Calculated properties

We ran r²SCAN on r²SCAN+rVV10 geometries on one Cl2 molecule in glassy TiSi₂O₆ (at one cell's bottleneck, in a ring of 1 Ti, 5 Si and 6 O atoms, centred 1.86 Å from the nearest atom of the undisturbed glass, closest contact Cl to O 2.69 Å) (remark: not checked against measurements; a learned potential made the glass; for the intact gas, which may also react with the glass) and found that its bottleneck energy of the easiest permeation path through the glass, relative to the permeant in vacuum is 2.45 eV and its overall diffusion barrier along the optimal minimum-energy path (MEP) through the glass, referenced to the lowest-energy site is 2.43 eV. We ran r²SCAN on r²SCAN+rVV10 geometries on one Ar atom in glassy CaMgSi₂O₆ (at one cell's bottleneck, in a ring of 1 Ca, 2 Mg, 3 Si and 6 O atoms, centred 1.12 Å from the nearest atom of the undisturbed glass, closest contact Ar to O 2.60 Å) (remark: not checked against measurements; a learned potential made the glass; bonds of the glass change) and found that its bottleneck energy of the easiest permeation path through the glass, relative to the permeant in vacuum is 2.33 eV and its overall diffusion barrier along the optimal minimum-energy path (MEP) through the glass, referenced to the lowest-energy site is 1.40 eV. We ran rev-vdW-DF2 on r²SCAN+rVV10 geometries on one triplet O2 molecule in glassy HfO₂ (remark: not checked against measurements; a learned potential made the glass; the search can miss sites where the gas takes an electron or reacts; for the intact gas, which may also react with the glass; may be too low, as a cell with no path isn't counted; in some cells the gas only turns or shifts at the saddle, or the gas is partly an ion, which semilocal DFT favours, or some of the gas's spin passes to the glass, or a lower path may be missing, or the top is approximate, as no saddle converged) and found that its median activation energy of permeability for 4 model cells (peak of the lowest-barrier path across the glass, gas-phase reference) is 3.39 eV and its median migration energy E_m of 4 model cells (deepest site to the peak of the lowest-barrier path across the glass) is 2.32 eV. When one Ar atom in amorphous Y2Si2O7 (at one cell's bottleneck, in a ring of 3 Y, 2 Si and 5 O atoms, centred 1.37 Å from the nearest atom of the undisturbed glass, closest contact Ar to O 2.49 Å) is calculated with r²SCAN on r²SCAN+rVV10 geometries (remark: not checked against measurements; a learned potential made the glass; bonds of the glass change), the bottleneck energy of the easiest permeation path through the glass, relative to the permeant in vacuum is 4.16 eV and the overall diffusion barrier along the optimal minimum-energy path (MEP) through the glass, referenced to the lowest-energy site is 3.15 eV.